{"formula": "PdInSn", "sg": "Cmmm, orthorhombic", "xc": "PBEsol", "remark": "without LO-TO splitting", "ω_max(Γ) [1/cm]": 179}